According to GGA-PBEsol, the (100) surface of Rb5ClI4 (space group Immm) (10.0 Å film) has a surface energy σ of 0.18 J m⁻².
At the PET-OMat-S (machine-learned potential) level, a neutral Nb self-interstitial (Nb_i) in MoNbSe4 (space group #160) (supercell size: 24 atoms, reference: pure elements) (remark: doubtful: it includes the strain energy of another functional's geometry) shows an energy of formation of 0.75 eV.
According to GGA-PBEsol, B6LaY2 (space group #166) has a formation energy from the elements of -0.46 eV per atom.
According to GGA-PBEsol, BiINdO4Sb (space group #139) has a magnetic moment of 0.37 μB per atom.
According to r²SCAN, a neutral Se monovacancy (V_Se) (site 2 of 2) in MgSc5Se6 (space group #12) (periodic cell with 36 atoms) has an average outward breathing displacement of the defect's nearest neighbours of -0.172 Å and a largest displacement of a host atom of 1.154 Å.
According to HSE, K substituting for Na in NaVO2F2 (space group P21) (1 in 4) has a calculated widest gap in the density of states around E_F of 3.973 eV and a calculated energy gap between occupied and unoccupied states of 3.973 eV.
At the r²SCAN level, Ge2PbSnTi4 (space group #10) shows a DOS near E_F (about ±0.4 eV) of 0.627 states/eV per atom.
According to DFT-LDA, a (11-20)-oriented slab of AlInSc4 (≈7 Å thick, Al → Ge substitution at the outermost Al sites) has a calculated band gap of 0.00 eV.
At the optB88-vdW level, the (10-10) surface plane of Co8FeNi3 (space group #162) (3.7 Å thick film) shows a DOS near E_F (about ±0.2 eV) of 1.474 states/eV per atom, a spin polarization ratio near the Fermi energy of -73.93 % and a maximum atom-resolved spin moment of 2.525 μ_B.
At the r²SCAN level, a (10-10)-oriented slab of Co3Nb2Sn (about 9 Å thick, orientation given in the ordered crystal's axes, with rhodium in place of the outermost cobalt) shows a work function Φ of 4.38 eV.
According to GGA-PBEsol, the (100) surface of CsK2Au2 (space group Cmc21) (5.1 Å film) has a work function Φ of 1.77 eV.
At the PBE0 level, Mg2O4SnZn (space group #6) shows a calculated widest gap in the density of states around E_F of 2.766 eV and a calculated energy gap between occupied and unoccupied states of 2.766 eV.
At the vdW-DF-C09 level, the (101) surface plane of Br2Cl4K2Mn (space group #139) (17.0 Å thick film) shows a CBM depth below vacuum of 5.25 eV.
At the r²SCAN+SOC level, BaGe2Sn2 (space group #139) shows a DOS near E_F (about ±0.4 eV) of 0.356 states/eV per atom.
At the MS0 level, neutral I on the Pb site (I_Pb) (site 2 of 2) in I5InPb2 (space group #69) (supercell size: 32 atoms, reference: pure elements) (remark: doubtful: it includes the strain energy of another functional's geometry) shows an energy of formation of 2.94 eV.
At the r²SCAN level, SSe4Te3Zn8 (space group #6) shows a cell length a of 7.096 Å, a b-axis lattice constant of 4.100 Å and a c lattice constant of 13.46 Å.
At the GGA-PBEsol level, the (10-10) surface of W5Mo3 (space group R32) (8.2 Å film) shows a work function Φ of 4.52 eV.
At the DFT-LDA level, BaCaSb (space group #129) shows a DOS near E_F (about ±0.2 eV) of 1.692 states/eV per atom.
According to LDA+U, As incorporated on the Se sublattice (As_Se) in NpOSe (space group #129) (1-in-8 replacement) has a M_tot per cell of 26.08 μ_B and a maximum atom-resolved spin moment of 3.037 μ_B.
According to HSEsol, a neutral Ga-on-P antisite in GaAl4P4As (space group I-4) (40-atom cell) has a calculated widest gap in the density of states around E_F of 0.615 eV, a calculated energy gap between occupied and unoccupied states of 0.615 eV, a M_tot per cell of 2 μ_B and a maximum atom-resolved spin moment of 0.298 μ_B.
At the HSE level, the (010) surface plane of SnY2Zn (space group #11) (8.4 Å thick film) (remark: doubtful: it includes the strain energy of another functional's geometry) shows a surface energy σ of 1.13 J m⁻².
At the HSE level, Ir (space group #194) shows a calculated band gap of 0.00 eV. In experiments on Ir (phase not stated), the band gap is 0 eV (metallic, no gap).
According to DFT-LDA, neutral Au on the Sn site (Au_Sn) in AgAu3Sn (space group #15) (supercell size: 30 atoms, reference: pure elements) (remark: doubtful: it includes the strain energy of another functional's geometry) has an energy of formation of 0.44 eV.
According to HSE, AlAsInP (space group #25) has a cell length a of 4.080 Å, a b-axis lattice constant of 4.092 Å, a c lattice constant of 11.59 Å, a density of 4.252 g/cc, a mean distance to the closest neighbouring atom of 2.478 Å and a shortest interatomic distance of 2.406 Å.